Crystal  System  Functional  Remark  ²⁷Al Fermi contact coupling A_iso [MHz]  ²⁷Al dipolar hyperfine coupling b (A∥ = a_iso + 2b) [MHz]
alpha-aluminum(III) oxide  substitutional Tc impurity at the Al site, charge 0, spin 1, about C1 symmetry, nucleus: Al with 6 O at 1.85 to 1.96 Å, 2.84 Å from the atom with the most spin  HSE06  the isotropic part lacks core polarization  5.42  0.79